| Formula | Symmetry | System | measured | Theory | Calculated band gap [eV] |
|---|---|---|---|---|---|
| BaAl₂Ge₂ | No. 139 | (101) slab, 8.1-Å-thick slab | - | DFT (PBEsol) | 0.0 |
| FeSeS | P213 | (001) surface, 8.3 Å film | - | HSE06 hybrid DFT | 2.5 |
| Y3AuAl3Si2 | P-62m | (10-10) surface, 12.0 Å film | - | DFT (PBEsol) | 0.0 |
| PbSnS₂ | No. 12 | (010) slab, 6.2-Å-thick slab | bulk PbSnS2 (Pnma): optical gap 1.05 eV | r2SCAN meta-GGA | 0.5 |
| Ru₃Pt₂Ni | No. 156 | (112̄0) slab, 6.8-Å-thick slab | - | HSE06 hybrid DFT | 0.0 |
| HfN | P63/mmc | (10-10) surface, 10.8 Å film | bulk HfN (Fm-3m): band gap 0 eV (a metal, no gap) | HSE06 hybrid DFT | 0.0 |
| CsMgBr3 | P63/mmc | (10-10) surface, 6.5 Å film | - | HISS | 5.9 |
| Rh₃Pt | No. 139 | (100) slab, 9.5-Å-thick slab | - | r2SCAN+D3(BJ)-ATM | 0.0 |